crystal; case; theory; remark; ⁶⁷Zn quadrupole coupling constant (C_Q) [MHz]
amorphous InGaZnO4 of low density (5.24 g/cm³); Zn atom (bonded to 4 O at 1.91 to 2.07 Å), defect-free, quenched sample 6; LAK on r2SCAN geometries; "such values missed their lab check; a learned potential made the glass"; 35.5